DFT results

* hexagonal C(0001)/cubic SrN<sub>2</sub>O<sub>6</sub>(111) stack: r2SCAN+rVV10 shortest nearest-neighbour distance across the interface 3.07 angstrom, interface dipole barrier -0.36 eV
* enargite-type Cu<sub>3</sub>PSe<sub>4</sub>(110)/cubic InSb(100) junction: r2SCAN+rVV10 with HSE06 band edges VBO (Cu<sub>3</sub>PSe<sub>4</sub> relative to InSb) -0.65 eV, CBO (Cu<sub>3</sub>PSe<sub>4</sub> relative to InSb) 0.34 eV